Calculated properties

Compound  Space group  Case  Method  Remark  Result  experiment
ZrO2  Pca21  (010) surface, 5.1 Å film  r²SCAN  -  electron affinity 3.7 eV  ZrO2 (phase not stated): electron affinity 2.5 eV
TaMo3CN3  P3m1  -  GGA-PBE  -  volume 10 Å³ per atom  -
Al4PAs3  Pmm2  lead substitutional on aluminum (PbAl) (next to 4 As), Pb doping level: 12.5%  r²SCAN  -  lattice constant a 4.025 Å; lattice constant b 8.111 Å; lattice constant c 5.715 Å; mean distance from the doped site to its 4 nearest neighbours 2.758 Å; change in volume per atom 4.888 %  -
ScSi2NbO8  I-4m2  -  MACE-MPA-0+D3(BJ) (machine-learned potential)  -  volume 11 Å³ per atom  -
InGa2AlO6  Cm  neutral O vacancy (next to 1 Al and 2 Ga), 30-atom cell  GGA-PBEsol  -  mean outward shift of the defect site's first shell of neighbours -0.049 Å; largest shift of a host atom 0.758 Å  -
barium iron sulfide (BaFe2S3)  Cmcm  (110) slab, 6.8 Å slab  GGA-PBE  doubtful  density of states within about 0.2 eV of the Fermi level 0.795 states/eV per atom  -
W3MoS6Se2  Cm  -  DFT-LDA  -  mean electron mass 0.56 electron masses  -
Sn3Ge3SeS2Te3  Cm  -  DFT-LDA  -  energy of formation -0.3 eV per atom  -
TlBiSe2  R-3m  (11-20) surface, 8.6 Å film  GGA-PBE  -  mean distance to the nearest neighbour 2.851 Å; distance between the film's outermost nuclei 6.764 Å; shortest distance between two atoms 2.718 Å  -
ZrGeSi4N8  C2/m  -  GGA-PBE  -  calculated band gap 1.5 eV  -
cadmium tin sulfide (CdSnS2)  R3m  two-dimensional (2D) nanosheet, 2-layer slab  PBE+D3  -  hole mass (harmonic mean over directions) 0.279 m_e  -
tantalum molybdenum sulfide (TaMoS4)  P-6m2  neutral vacant tantalum site (VTa), 24-atom supercell, referenced to the pure elements  MACE-MPA-0 (machine-learned potential)  doubtful: it includes the strain energy of another functional's geometry  defect formation energy 5.5 eV  -